At the optB86b-vdW on r²SCAN geometries level, Zn in solid solution in Ni₂Si (space group Pnma) (chemical potentials bounded by the elemental phases or spontaneous vacancy formation, competing compounds not considered) (remark: the same calculation in r2SCAN missed its lab check) shows an equilibrium activation energy of diffusion by Ni vacancies, from its most stable site (Ni-rich) of 4.26 eV and an equilibrium activation energy of diffusion by Ni vacancies, from its most stable site (Si-rich) of 1.34 eV.